Relaxed structures from a DFT study of interstitial In near the interface of amorphous HfO2 on amorphous InGaZn4O7

They can include metastable forms and reference structures, such as a clean host or a free molecule. Learned potentials proposed many of the starting structures, and made any amorphous part.

A periodic cell (Ga11Hf40In12O157Zn44, charge +3), relaxed in r2SCAN:
264
Lattice="11 0 0 0 11 0 0 0 26.5684" pbc="T T T"
O 4.429 8.645 0.094
O 2.965 6.523 0.62
O 10.989 7.143 0.58
In 1.608 2.54 0.796
O 6.833 8.981 0.875
O 9.761 9.521 0.9
Zn 0.193 10.823 0.997
Zn 7.365 7.117 1.103
O 6.183 5.532 1.328
Zn 2.828 8.424 1.289
Zn 5.986 1.831 1.438
O 1.394 4.492 1.428
O 5.245 0.014 1.522
O 1.869 10.006 1.542
In 8.031 10.537 1.559
Zn 4.417 6.044 1.863
O 10.977 1.614 1.971
Zn 3.388 0.073 2.089
Zn 10.204 7.965 2.186
O 7.894 1.469 2.279
O 2.739 1.896 2.447
Zn 5.6 9.205 2.431
Zn 7.055 4.412 2.607
Ga 9.411 2.369 2.686
O 9 4.138 2.659
O 8.455 7.252 2.792
O 4.318 7.849 2.751
O 5.667 3.106 2.911
Zn 1.499 5.165 3.18
O 3.498 5.462 3.585
O 7.089 9.976 3.577
Zn 1.076 1.818 3.666
In 3.775 3.239 3.738
O 0.165 6.479 3.677
O 10.325 9.136 3.928
O 4.023 10.525 3.952
In 9.116 5.711 4.101
Zn 5.77 0.184 4.394
O 10.041 1.83 4.438
O 1.753 3.53 4.409
Ga 3.709 7.183 4.359
Zn 8.253 8.694 4.436
O 7.175 4.808 4.641
O 2.244 8.344 4.612
Zn 10.189 10.911 4.68
Ga 0.466 7.913 4.793
Zn 6.455 3.125 5.006
O 1.353 0.325 5.099
Ga 2.781 10.047 5.147
O 4.915 2.038 5.162
O 8.216 7.182 5.671
O 4.94 7.316 5.761
Zn 1.06 4.634 5.894
O 10.04 4.934 5.869
Zn 9.657 3.021 5.95
Zn 6.568 6.11 5.96
O 8.92 10.319 6.051
O 6.005 10.818 6.387
O 2.169 6.047 6.471
O 7.865 2.309 6.562
O -0.001 7.909 6.562
Ga 1.224 1.327 6.658
Ga 7.713 0.395 6.881
Zn 4.637 1.218 6.86
O 0.479 2.965 6.918
Zn 5.322 8.991 6.857
O 3.41 9.694 6.868
O 5.392 4.715 7.039
Zn 3.97 6.169 7.103
In 9.444 6.568 7.299
Zn 10.182 9.53 7.376
O 2.831 1.196 7.593
O 0.071 0.279 7.659
Zn 1.544 7.301 7.865
O 7.804 5.423 8.091
In 7.068 3.485 8.153
Zn 4.329 3.974 8.426
O 6.245 8.221 8.389
O 5.366 2.199 8.473
Ga 2.623 10.333 8.483
O 7.612 0.242 8.703
Zn 0.575 3.919 8.652
O 10.886 5.734 8.688
O 9.358 8.38 8.772
O 1.359 9.015 8.818
O 3.445 6.912 8.87
O 2.536 4.026 9.139
Ga 0.11 0.896 9.388
Zn 2.84 2.146 9.424
Zn 5.696 0.524 9.526
In 6.708 6.385 9.604
O 4.157 10.239 9.633
Zn 4.576 8.304 9.726
O 10.692 2.605 9.78
In 7.671 9.307 9.838
O 1.866 0.56 9.909
O 5.208 4.873 10.119
O 7.481 3.117 10.334
Ga 10.318 5.963 10.432
In 10.9 8.981 10.375
O 9.95 10.91 10.355
Zn 8.284 1.264 10.452
In 3.126 5.635 10.545
O 8.47 6.12 10.842
O 6.2 7.978 10.918
O 3.988 2.014 11.006
O 0.602 7.12 11.033
O 6.83 0.033 11.065
In 5.658 3.193 11.434
O 8.966 8.883 11.536
Zn 8.525 4.3 11.633
O 10.499 4.557 11.647
In 3.28 10.902 11.602
O 3.704 7.328 11.683
Zn 10.752 2.607 11.762
O 1.46 9.835 11.969
O 2.349 4.648 12.208
Zn 1.993 8.022 12.241
O 9.066 1.594 12.318
Zn 9.423 10.631 12.328
Zn 2.691 2.643 12.48
Zn 8.292 7.381 12.542
Ga 5.174 7.986 12.649
O 4.753 9.789 12.626
O 0.974 1.826 12.989
Zn 6.415 10.807 12.956
Zn 0.498 5.462 13.111
O 5.073 4.062 13.222
O 3.69 0.977 13.435
O 6.558 7.01 13.422
O 8.119 4.098 13.493
O 6.472 1.736 13.621
Zn 3.374 4.995 13.849
O 9.588 6.617 13.822
O 1.425 7.084 13.79
Zn 1.01 10.863 13.759
Ga 8.263 2.283 13.905
O 10.202 9.941 13.939
Zn 6.463 5.1 14.015
O 7.182 9.616 14.283
Zn 10.727 8.084 14.382
O 2.896 3.14 14.467
O 10.878 4.232 14.602
O 4.522 8.137 14.638
Zn 4.087 10.265 14.617
Hf 4.765 2.228 14.747
O 2.213 9.715 14.87
Hf 1.047 2.655 15.047
O 9.345 1.53 15.182
Hf 9.252 5.242 15.337
Hf 2.59 7.719 15.443
Hf 8.763 10.288 15.443
O 0.954 0.804 15.619
O 3.048 5.748 15.554
O 7.256 5.884 15.617
Hf 6.527 7.843 15.554
O 4.762 0.661 16.003
O 5.057 3.765 16.057
O 8.486 8.305 16.101
O 8.158 3.714 16.167
O 0.655 7.94 16.156
O 7.517 0.492 16.511
O 10.246 9.961 16.731
O 1.781 3.294 16.826
Hf 1.321 10.246 16.913
O 5.396 6.605 17.012
O 5.875 9.127 16.996
O 9.8 5.989 17.072
Hf 3.33 4.629 17.241
O 2.939 8.782 17.174
Hf 8.724 2.068 17.25
Hf 6.599 4.725 17.388
Hf 10.161 7.957 17.541
Hf 5.853 0.085 17.69
O 10.227 3.495 18.05
O 1.943 0.682 18.105
Hf 4.492 7.937 18.208
O 10.165 1.018 18.307
O 7.257 2.909 18.339
O 2.983 6.268 18.388
Hf 0.888 2.285 18.535
O 4.899 4.302 18.517
O 7.699 5.835 18.724
O 0.468 9.269 18.684
O 8.781 8.662 18.922
O 7.513 0.328 18.98
O 4.748 9.896 18.992
O 5.117 1.511 19.21
O 2.322 3.837 19.19
Hf 9.581 5.101 19.18
O 0.179 6.667 19.191
Hf 9.348 10.607 19.591
O 5.627 7.404 19.844
Hf 4.199 3.267 20.118
Hf 1.795 5.68 20.124
Hf 7.217 2.017 20.328
Hf 7.667 7.665 20.279
O 8.652 3.642 20.4
O 0.615 2.022 20.526
Hf 1.146 8.896 20.49
Hf 4.397 0.013 20.587
O 2.432 10.403 20.647
O 2.707 7.559 20.709
O 10.932 4.665 20.78
O 8.978 1.135 20.859
O 8.966 6.385 20.95
O 5.914 3.448 21.119
O 10.861 10.391 21.058
O 3.369 1.731 21.178
O 3.52 4.941 21.256
O 8.34 9.523 21.277
O 6.194 0.548 21.457
Hf 9.998 2.759 21.596
Hf 4.705 7.376 21.698
Hf 1.614 0.843 21.897
O 4.774 9.445 21.864
O 10.971 7.952 22.05
O 6.745 7.947 22.155
O 1.393 5.883 22.361
Hf 10.193 5.905 22.489
O 7.87 2.556 22.689
O 5.724 5.893 22.695
Hf 6.675 9.998 22.658
O 1.647 3.082 22.874
Hf 9.96 9.887 22.892
O 10.848 1.128 23.021
Hf 6.525 4.078 22.988
O 1.512 9.715 22.992
O 10.28 3.949 23.248
Hf 2.854 4.533 23.168
O 3.598 7.428 23.385
O 8.267 5.487 23.466
Hf 1.555 7.677 23.465
O 4.604 3.475 23.642
O 8.313 10.89 23.555
O 2.582 0.894 23.738
O 8.875 8.272 23.794
Hf 7.136 7.095 24.117
O 5.729 0.665 24.302
Hf 0.437 2.513 24.536
O 10.977 6.74 24.511
O 6.112 8.932 24.48
Hf 7.767 1.508 24.63
O 2.466 5.722 24.808
O 10.773 9.735 24.81
Hf 4.101 1.879 24.896
Zn 9.085 4.194 24.945
O 7.136 3.562 24.986
Hf 1.865 10.449 24.971
O 9.514 2.133 25.196
O 5.631 6.151 25.296
O 2.139 8.443 25.296
Hf 3.942 7.192 25.428
O 2.368 2.996 25.452
Hf 9.874 8.12 25.666
O 10.941 4.168 25.765
O 3.662 0.065 25.864
O 8.226 6.988 25.927
O 0.873 0.931 26.019
Hf 5.593 10.217 26.039
Zn 5.877 4.416 26.24
O 7.306 0.422 26.321
Hf 1.099 5.679 26.373
O 5.008 2.685 26.53

A periodic cell (Ga11Hf40In12O157Zn44, charge +3), relaxed in r2SCAN:
264
Lattice="11 0 0 0 11 0 0 0 26.5684" pbc="T T T"
O 4.393 8.587 0.179
O 10.938 7.1 0.543
O 2.946 6.465 0.698
In 1.505 2.49 0.848
O 6.775 8.962 0.949
O 9.74 9.49 0.86
Zn 7.332 7.1 1.102
Zn 0.204 10.755 1.067
O 6.185 5.537 1.305
Zn 5.919 1.783 1.435
O 1.303 4.441 1.511
Zn 2.879 8.338 1.524
O 5.187 10.97 1.541
O 1.869 9.927 1.603
In 8.014 10.503 1.573
O 10.89 1.548 2.012
Zn 4.448 6.003 1.99
Zn 3.351 0.042 2.173
Zn 10.21 7.934 2.165
O 7.815 1.428 2.298
O 2.657 1.841 2.478
Zn 5.543 9.138 2.548
O 5.437 3.234 2.587
O 8.942 4.108 2.607
Ga 9.327 2.342 2.733
Zn 6.968 4.349 2.66
O 8.464 7.226 2.74
O 4.277 7.766 2.925
Zn 1.508 5.157 3.245
O 3.479 5.383 3.622
O 0.158 6.522 3.625
O 7.095 9.956 3.599
Zn 1.002 1.823 3.701
In 3.768 3.195 3.733
O 10.262 9.175 3.922
O 4.069 10.546 4.024
In 9.127 5.668 4.054
Zn 8.217 8.585 4.308
Zn 5.859 0.264 4.367
O 9.959 1.863 4.485
O 1.764 3.478 4.474
O 7.183 4.843 4.595
O 2.221 8.324 4.572
Ga 3.642 6.984 4.656
Zn 10.133 10.931 4.721
Ga 0.428 7.966 4.751
O 5.087 2.033 5.011
O 1.311 0.292 5.083
Ga 2.76 10.01 5.117
Zn 6.393 3.362 5.44
O 8.361 7.185 5.6
O 5.105 7.368 5.733
O 10.159 4.937 5.797
Zn 1.153 4.664 5.932
Zn 9.579 3.07 6.041
Zn 6.597 6.117 6.013
O 2.489 6.075 6.265
O 9.099 10.521 6.301
O 6.088 10.876 6.423
Ga 1.26 1.348 6.613
O 0.179 7.938 6.585
Zn 5.442 9.021 6.622
Zn 4.717 1.343 6.752
O 7.814 2.432 6.787
O 5.353 4.467 6.815
O 0.439 2.927 6.917
O 3.27 9.496 6.862
Ga 7.761 0.532 6.98
In 9.578 6.538 7.215
O 2.916 1.208 7.439
Zn 2.062 7.712 7.483
Zn 10.32 9.533 7.47
Zn 3.804 5.327 7.609
O 0.489 0.149 7.82
O 7.763 5.489 7.793
O 6.407 8.469 8.273
In 6.608 3.658 8.378
Ga 2.611 10.482 8.383
O 5.271 2 8.524
Zn 0.532 3.766 8.682
O 10.683 5.493 8.692
O 7.749 0.284 8.845
O 9.485 8.315 8.814
O 2.452 4.235 8.947
O 3.405 6.925 8.867
O 1.567 9.046 8.994
Zn 3.387 2.503 9.15
In 6.914 6.592 9.315
Zn 4.646 8.336 9.332
Zn 5.781 0.351 9.382
Ga 0.368 0.85 9.535
O 4.165 10.233 9.521
O 5.556 5.07 9.592
O 10.51 2.446 9.784
In 7.845 9.356 9.794
O 2.158 0.925 9.963
Zn 8.646 1.519 10.183
In 2.391 5.861 10.416
Ga 10.165 5.861 10.382
O 10.151 10.807 10.385
O 7.364 3.018 10.461
In 0.085 8.869 10.476
O 6.149 8.02 10.708
O 8.374 6.147 10.839
O 4.109 2.77 10.982
O 0.58 6.899 11.007
O 6.558 0.062 11.215
Zn 4.9 4.607 11.263
In 3.231 10.786 11.422
O 8.943 8.869 11.54
Zn 8.305 4.295 11.625
O 10.29 4.507 11.652
In 5.934 2.029 11.803
Zn 10.732 2.653 11.809
O 3.972 6.293 11.918
O 1.453 9.797 12.011
O 2.005 4.585 12.13
Zn 2.637 2.69 12.234
Ga 5.225 7.601 12.239
O 9.049 1.588 12.292
Zn 9.346 10.653 12.251
O 4.249 9.148 12.42
Zn 8.323 7.356 12.559
O 4.366 0.827 12.92
O 1.02 1.768 12.901
Zn 5.844 10.401 13.001
O 5.17 4.002 13.132
Zn 0.422 5.524 13.057
Zn 2.514 8.53 13.117
O 6.526 6.995 13.384
Zn 3.341 5.109 13.517
O 8.21 4.138 13.558
Zn 0.917 10.861 13.734
O 6.622 1.783 13.827
O 9.642 6.65 13.84
Ga 8.396 2.329 13.933
O 1.483 7.103 13.856
O 10.108 9.947 13.898
Zn 6.478 5.022 14.028
O 2.994 2.868 14.256
Zn 10.809 8.139 14.346
O 6.983 9.593 14.265
O 10.908 4.211 14.617
Hf 4.831 2.241 14.762
O 2.177 9.624 14.85
Hf 1.13 2.639 14.958
O 4.342 8.002 14.974
O 9.388 1.528 15.228
Hf 9.285 5.232 15.341
O 2.995 5.48 15.334
Hf 8.628 10.337 15.349
O 0.976 0.79 15.537
Hf 6.429 7.808 15.48
O 7.27 5.881 15.567
Zn 4.022 9.947 15.569
Hf 2.495 7.424 15.773
O 4.657 0.736 16.066
O 5.091 3.75 16.051
O 8.364 8.364 16.065
O 8.199 3.749 16.237
O 0.579 8.006 16.229
O 7.446 0.572 16.456
O 10.101 10.031 16.643
O 1.839 3.217 16.759
O 5.741 9.252 16.862
Hf 1.198 10.274 16.899
Hf 3.346 4.571 17.118
O 9.78 6.054 17.093
O 5.614 6.683 17.11
O 2.932 9.036 17.21
Hf 8.707 2.067 17.284
Hf 6.632 4.776 17.423
Hf 9.934 8.06 17.447
Hf 5.869 0.199 17.737
O 2.994 6.508 17.67
O 1.874 0.696 18.074
O 10.243 3.547 18.091
Hf 4.543 8.013 18.16
O 10.176 1.051 18.303
O 7.227 2.934 18.368
Hf 0.875 2.322 18.54
O 4.851 4.385 18.505
O 0.22 9.359 18.671
O 7.713 5.83 18.779
O 7.562 0.411 18.932
O 8.631 8.695 18.893
O 4.888 9.913 19.012
O 2.294 3.964 19.133
O 5.066 1.54 19.183
Hf 9.577 5.131 19.235
O 0.273 6.744 19.34
Hf 9.373 10.6 19.59
O 5.59 7.429 19.83
Hf 4.178 3.29 20.111
Hf 1.683 5.6 20.325
Hf 7.629 7.695 20.334
Hf 7.225 2.034 20.366
O 8.653 3.649 20.416
Hf 1.073 8.76 20.376
O 0.633 2.032 20.53
O 2.724 7.48 20.547
O 2.394 10.3 20.53
Hf 4.34 10.996 20.567
O 10.903 4.649 20.834
O 8.995 1.124 20.858
O 8.962 6.425 20.979
O 3.305 1.704 21.139
O 5.879 3.445 21.112
O 10.89 10.347 21.06
O 3.506 4.938 21.26
O 8.36 9.512 21.262
O 6.156 0.527 21.405
Hf 10.007 2.746 21.628
Hf 4.653 7.386 21.684
Hf 1.572 0.713 21.846
O 4.658 9.464 21.9
O 10.978 7.968 22.044
O 6.666 8.023 22.172
O 1.369 5.9 22.396
O 5.734 5.889 22.608
Hf 10.112 5.932 22.601
O 7.817 2.523 22.655
Hf 6.53 10.07 22.749
Hf 9.864 9.836 22.836
O 10.84 1.143 22.957
O 1.682 3.227 22.96
Hf 6.529 4.077 23.005
O 1.662 9.7 22.985
Hf 2.928 4.624 23.231
O 10.249 3.95 23.266
O 3.537 7.26 23.37
O 8.217 5.469 23.472
Hf 1.518 7.705 23.497
O 4.619 3.464 23.65
O 8.264 10.847 23.565
O 8.867 8.18 23.725
O 2.403 0.971 23.758
Hf 7.066 7.086 24.1
O 5.717 0.572 24.212
Hf 0.523 2.45 24.519
O 10.935 6.701 24.5
O 6.033 8.885 24.525
Hf 7.748 1.478 24.668
O 10.787 9.633 24.703
Hf 4.073 1.854 24.869
O 2.434 5.67 24.909
O 7.184 3.55 24.991
Zn 9.125 4.091 24.984
Hf 1.853 10.421 24.977
O 9.537 2.048 25.124
O 5.57 6.083 25.234
O 2.152 8.414 25.3
Hf 3.888 7.146 25.509
O 2.4 2.907 25.564
Hf 9.837 8.091 25.652
O 3.659 0.005 25.785
O 10.977 4.071 25.786
O 8.155 7.032 25.898
O 0.839 0.854 26.046
Hf 5.548 10.153 26.109
O 7.279 0.36 26.31
Zn 5.898 4.382 26.278
O 5.114 2.578 26.387
Hf 1.085 5.613 26.46

A periodic cell (Ga11Hf40In12O157Zn44, charge +1), relaxed in r2SCAN:
264
Lattice="11 0 0 0 11 0 0 0 26.5684" pbc="T T T"
O 4.378 8.613 0.149
O 10.948 7.105 0.533
O 2.953 6.459 0.662
In 1.438 2.49 0.843
O 9.706 9.485 0.844
O 6.765 8.956 0.91
Zn 7.339 7.098 1.1
Zn 0.156 10.753 1.051
O 6.173 5.532 1.314
Zn 5.913 1.791 1.433
O 1.298 4.453 1.467
Zn 2.861 8.337 1.476
O 1.856 9.932 1.49
O 5.183 10.972 1.533
In 7.984 10.498 1.571
O 10.847 1.538 2.021
Zn 4.429 6.007 1.971
Zn 3.333 0.02 2.124
Zn 10.178 7.919 2.151
O 7.79 1.423 2.311
O 2.607 1.807 2.45
Zn 5.543 9.114 2.512
O 5.446 3.207 2.663
O 8.918 4.093 2.668
Zn 6.962 4.366 2.662
O 8.44 7.232 2.747
Ga 9.295 2.323 2.776
O 4.249 7.771 2.892
Zn 1.477 5.161 3.203
O 3.463 5.378 3.601
O 0.139 6.499 3.614
O 7.061 9.944 3.576
Zn 0.971 1.79 3.714
In 3.684 3.167 3.673
O 10.303 9.156 3.857
O 4.004 10.562 3.993
In 9.094 5.693 4.08
Zn 5.797 0.239 4.349
O 1.698 3.494 4.395
Zn 8.252 8.688 4.42
O 9.953 1.818 4.51
O 7.114 4.887 4.619
Ga 3.637 6.98 4.634
O 2.221 8.314 4.575
Ga 0.426 7.941 4.732
Zn 10.165 10.886 4.731
O 4.987 2.024 5.038
O 1.272 0.245 5.099
Ga 2.76 9.998 5.145
Zn 6.073 3.531 5.296
O 8.378 7.185 5.596
O 5.101 7.353 5.696
O 10.109 4.92 5.803
Zn 1.117 4.671 5.895
Zn 9.619 3.044 6.068
Zn 6.619 6.199 6.067
O 8.96 10.215 6.102
O 2.464 6.058 6.262
O 6.034 10.837 6.366
O 0.161 7.886 6.55
Ga 1.184 1.293 6.653
Zn 5.401 8.964 6.705
Zn 4.701 1.316 6.795
Ga 7.753 0.324 6.893
O 0.535 2.971 6.886
O 5.251 4.413 6.87
O 3.331 9.433 6.86
O 8.104 2.216 7.041
In 9.522 6.535 7.265
O 2.861 1.075 7.379
Zn 10.331 9.488 7.448
Zn 2.04 7.699 7.478
Zn 3.712 5.297 7.631
O -0.001 0.342 7.718
O 7.615 5.55 7.775
O 6.398 8.366 8.305
In 6.525 3.655 8.383
Ga 2.761 10.426 8.436
O 5.213 1.959 8.569
Zn 0.627 3.775 8.679
O 10.631 5.419 8.665
O 7.768 0.155 8.759
O 9.502 8.277 8.784
O 1.423 9.159 8.786
O 3.416 6.946 8.883
Zn 8.886 1.872 8.98
O 2.533 4.188 9
Zn 3.339 2.401 9.258
Zn 4.695 8.333 9.42
Zn 5.876 0.4 9.512
Ga 0.36 0.726 9.506
In 6.804 6.425 9.461
O 4.267 10.233 9.563
O 10.661 2.41 9.737
O 2.139 0.735 9.812
In 7.871 9.273 9.816
O 7.896 3.195 9.946
O 5.436 4.869 9.873
Ga 10.238 5.823 10.383
O 10.195 10.746 10.444
In 2.606 5.794 10.491
In 0.115 8.846 10.475
O 8.435 6.146 10.832
O 6.173 7.92 10.761
O 0.687 6.881 10.905
O 3.807 2.208 11.174
O 6.774 10.815 11.252
Zn 5.178 3.699 11.403
In 3.35 0.021 11.517
O 9.024 8.799 11.544
Zn 8.324 4.298 11.583
In 6.942 1.888 11.736
O 10.341 4.474 11.658
Zn 10.511 2.536 11.761
O 1.571 9.82 11.952
O 3.729 6.642 12.119
O 2.041 4.64 12.189
Zn 9.272 10.665 12.2
Ga 5.244 7.654 12.327
O 4.336 9.256 12.319
Zn 2.413 2.751 12.351
O 8.919 1.601 12.534
Zn 8.329 7.328 12.556
Zn 2.542 8.285 12.638
O 0.83 1.751 12.945
Zn 5.909 10.414 13.025
Zn 0.41 5.499 13.089
O 4.972 4.103 13.317
O 4.28 0.571 13.436
O 6.551 6.999 13.423
O 8.192 4.231 13.545
Zn 3.343 5.183 13.601
Zn 0.944 10.816 13.698
O 1.446 7.188 13.787
O 9.647 6.666 13.856
O 10.111 9.979 13.863
O 6.642 1.852 14.024
Zn 6.447 5.053 14.011
Ga 8.359 2.498 14.283
O 2.855 2.858 14.318
Zn 10.795 8.176 14.337
O 7.026 9.579 14.318
Hf 4.782 2.274 14.736
O 10.855 4.266 14.655
O 4.42 8.226 14.896
O 2.118 9.624 14.891
Hf 0.979 2.597 15.002
Zn 3.985 10.24 14.961
O 9.565 1.621 15.361
Hf 9.246 5.3 15.355
Hf 8.689 10.294 15.362
O 2.984 5.65 15.452
Hf 6.419 7.843 15.546
O 1.048 0.748 15.571
O 7.223 5.892 15.643
Hf 2.519 7.617 15.583
O 4.688 0.744 16.137
O 8.166 3.672 16.131
O 5.03 3.757 16.114
O 8.427 8.333 16.072
O 0.586 7.896 16.218
O 7.519 0.535 16.456
O 10.192 9.978 16.621
O 1.757 3.267 16.77
Hf 1.26 10.263 16.923
O 5.342 6.611 17.039
O 5.879 9.147 17.035
Hf 3.312 4.591 17.168
O 9.744 6.014 17.159
Hf 8.729 2.038 17.346
O 2.857 8.85 17.269
Hf 6.56 4.747 17.415
Hf 10.019 8.034 17.493
Hf 5.865 0.123 17.682
O 1.935 0.696 18.097
O 10.205 3.505 18.127
O 2.899 6.273 18.236
Hf 4.46 7.977 18.22
O 10.216 1.005 18.308
O 7.272 3.013 18.385
Hf 0.903 2.305 18.523
O 4.862 4.341 18.54
O 0.236 9.402 18.694
O 7.646 5.873 18.779
O 7.597 0.478 18.906
O 8.65 8.72 18.894
O 4.777 9.924 18.992
O 5.12 1.533 19.223
O 2.319 3.834 19.157
Hf 9.53 5.122 19.221
O 0.242 6.85 19.312
Hf 9.376 10.608 19.598
O 5.596 7.436 19.843
Hf 4.184 3.26 20.108
Hf 1.812 5.697 20.069
Hf 7.629 7.688 20.291
Hf 7.217 2.05 20.375
Hf 1.066 8.795 20.397
O 0.663 2.016 20.529
O 8.637 3.686 20.468
Hf 4.359 0.003 20.573
O 2.749 7.577 20.582
O 2.397 10.328 20.561
O 10.953 4.679 20.733
O 9.004 1.159 20.853
O 8.978 6.435 20.946
O 5.877 3.458 21.131
O 10.887 10.374 21.077
O 3.336 1.692 21.197
O 3.527 4.996 21.188
O 8.354 9.537 21.276
O 6.192 0.512 21.404
Hf 10.058 2.759 21.574
Hf 4.667 7.407 21.689
Hf 1.591 0.723 21.864
O 4.689 9.474 21.91
O 10.949 8.011 22.062
O 6.693 8.008 22.156
O 1.385 5.961 22.309
Hf 10.198 5.909 22.488
O 5.718 5.906 22.639
O 7.777 2.517 22.678
Hf 6.579 10.05 22.729
Hf 9.871 9.878 22.854
O 10.838 1.163 22.954
O 1.699 3.252 22.954
Hf 6.522 4.091 23.002
O 1.663 9.728 23.009
Hf 2.92 4.681 23.14
O 10.276 3.955 23.212
O 8.245 5.489 23.442
O 3.542 7.296 23.368
Hf 1.515 7.721 23.479
O 8.27 10.89 23.569
O 4.597 3.501 23.652
O 2.37 1 23.799
O 8.818 8.271 23.776
Hf 7.089 7.087 24.096
O 5.703 0.598 24.231
Hf 0.52 2.469 24.501
O 10.93 6.713 24.464
O 6.033 8.892 24.509
Hf 7.735 1.515 24.656
O 10.787 9.655 24.721
Hf 4.05 1.896 24.873
Zn 9.12 4.15 24.915
O 2.435 5.682 24.856
O 7.17 3.583 24.991
Hf 1.845 10.429 25.012
O 9.527 2.096 25.104
O 5.583 6.114 25.253
O 2.134 8.41 25.3
Hf 3.894 7.163 25.481
O 2.374 2.917 25.593
Hf 9.835 8.093 25.639
O 10.96 4.104 25.749
O 3.653 0.038 25.796
O 8.175 6.992 25.901
O 0.797 0.867 26.048
Hf 5.545 10.18 26.074
O 7.267 0.389 26.317
Zn 5.888 4.405 26.265
O 5.088 2.613 26.412
Hf 1.088 5.626 26.41
